Computed values

| formula | symmetry | method | remark | minimum optical phonon frequency ω_min at the Γ point (imaginary modes negative) [1/cm] |
|---|---|---|---|---|
| Fe3Co2 | Fmmm | PET-OMat-S (machine-learned potential) | - | 40.21 |
| ordered BiBr0.5I2.5 | No. 8 | PBE+D3(BJ) | - | 32.34 |
| Mn2RuGe | No. 40 | PET-OMat-S (machine-learned potential) | - | 111.5 |
| ordered Cd0.2Hg0.2Zn0.6S | No. 160 | Stillinger-Weber (force field) | - | 43.98 |
| VCrSe2 | No. 164 | DFT-PBEsol | not the ground state | 171.3 |
| Fe2RhCo | No. 225 | DFT-PBEsol | - | 207.0 |
| IrPd2 | No. 65 | PET-OMat-S (machine-learned potential) | - | 104.9 |
| NaScZn4N4 | No. 10 | DFT-PBEsol | - | -78.50 |
| ordered Ga0.5Al0.5P0.5Sb0.5 | No. 156 | PET-OMat-S (machine-learned potential) | - | 53.35 |
| NbCo2Al | No. 123 | DFT-PBE | - | 162.3 |
| AgTiGe | P-62m | PET-OMat-S (machine-learned potential) | - | 60.22 |
| ordered Hg0.5Zn0.5S | No. 156 | Stillinger-Weber (force field) | - | 74.45 |
| ordered InSe0.5S0.5 | No. 164 | PBE+D3(BJ) | - | 20.66 |
| ordered TiGa0.5Al0.5 | No. 47 | DFT-PBE | - | 143.8 |
| AgCuPdSn | No. 31 | PET-MAD-S 1.6 (machine-learned potential) | - | 49.57 |
| BeCd2SSe2 | No. 44 | DFT-PBE | - | 44.42 |